Simulation summary

bare Mo(110) surface versus a methylated amorphous SiO2 surface used to model SiOCH, with 2.8 Si-CH3 and 1.4 OH per nm², initial uptake of MoCl5 after the inhibitor acetylacetone (enol) (100 Pa; a full layer wherever it stays), precursor at 10 Pa by transition-state theory on r2SCAN+rVV10 (no better than guessing on published processes) (remark: this method missed its lab check on sticking probabilities; first steps on ideal surfaces, not a film's selectivity; one patch of a glass that a learned potential made; the limits are for a further step that takes 1 s or no time; the slab may have a lower form; this approach missed its lab check on selectivity; uptake on Mo(110) is rough) → lower bound on log10 of the ratio of uptake rates, Mo(110) to SiOCH, at 400 °C -2.8, lower bound on log10 of the ratio of uptake rates, Mo(110) to SiOCH, at 550 °C -4.7, upper limit of log10(R_Mo(110)/R_SiOCH) for uptake at 400 °C 3.7, upper limit of log10(R_Mo(110)/R_SiOCH) for uptake at 550 °C 3.3